## CH<sub>3</sub>F adsorbed on the (131) surface of C54-phase TiSi<sub>2</sub> with mixed Si/Ti termination (lattice parameters a < b < c)
detailed balance with unit sticking on rev-vdW-DF2 results
remark: this method missed its lab check on binding energies
log10 of the desorption rate constant in s⁻¹ at 200 °C: 7.3
log10 of the desorption rate constant in s⁻¹ at 300 °C: 8.5
log10 of the desorption rate constant in s⁻¹ at 400 °C: 9.4

## C<sub>6</sub>H<sub>6</sub>/Ir(100)
detailed balance with unit sticking on r²SCAN+rVV10//rev-vdW-DF2 results
remark: the same calculation in rev-vdW-DF2 missed its lab check on binding energies
log10 of the desorption rate constant in s⁻¹ at 200 °C: -20.5
log10 of the desorption rate constant in s⁻¹ at 300 °C: -13.9
log10 of the desorption rate constant in s⁻¹ at 400 °C: -9.3

## HF surface species on a Ni<sub>2</sub>Al<sub>3</sub>(10-11) slab with aluminum termination
detailed balance with unit sticking on RPBE//rev-vdW-DF2 results
remark: the same calculation in rev-vdW-DF2 missed its lab check on binding energies
log10 of the desorption rate constant in s⁻¹ at 200 °C: 13.1
log10 of the desorption rate constant in s⁻¹ at 300 °C: 13.3
log10 of the desorption rate constant in s⁻¹ at 400 °C: 13.4

## Al(iPr-amd)(CH3)2 adsorbed on Al/Cu-terminated θ-CuAl2(101), iPr-amd: N,N'-diisopropylacetamidinate
detailed balance with unit sticking on rev-vdW-DF2 results
remark: this method missed its lab check on binding energies
log10 of the desorption rate constant in s⁻¹ at 200 °C: 10.3
log10 of the desorption rate constant in s⁻¹ at 300 °C: 12.0
log10 of the desorption rate constant in s⁻¹ at 400 °C: 13.2

## Al(N(CH3)2)(C2H5)2 adsorbed on Al-terminated D023-ZrAl3(110)
detailed balance with unit sticking on r²SCAN+rVV10//rev-vdW-DF2 results
remark: the same calculation in rev-vdW-DF2 missed its lab check on binding energies; some starts fell apart, so it may be short-lived
log10 of the desorption rate constant in s⁻¹ at 200 °C: -4.7
log10 of the desorption rate constant in s⁻¹ at 300 °C: -0.5
log10 of the desorption rate constant in s⁻¹ at 400 °C: 2.5

## CH<sub>3</sub>CH<sub>2</sub>CH<sub>3</sub>/Rh(100)
detailed balance with unit sticking on optB88-vdW//rev-vdW-DF2 results
remark: the same calculation in rev-vdW-DF2 missed its lab check on binding energies
log10 of the desorption rate constant in s⁻¹ at 200 °C: 9.9
log10 of the desorption rate constant in s⁻¹ at 300 °C: 10.7
log10 of the desorption rate constant in s⁻¹ at 400 °C: 11.3

## Ti(CH<sub>3</sub>CH(CH<sub>3</sub>)O)4 adsorbed on Si/Ti-terminated Ti<sub>5</sub>Si<sub>3</sub>(0001)
detailed balance with unit sticking on optB88-vdW//rev-vdW-DF2 results
remark: the same calculation in rev-vdW-DF2 missed its lab check on binding energies
log10 of the desorption rate constant in s⁻¹ at 200 °C: -18.6
log10 of the desorption rate constant in s⁻¹ at 300 °C: -11.4
log10 of the desorption rate constant in s⁻¹ at 400 °C: -6.4